Simulation summary

When Zn₄CrAlO₇ (space group P6₃/mmc) is calculated with r²SCAN, the largest spin moment on one atom is 2.980 μB.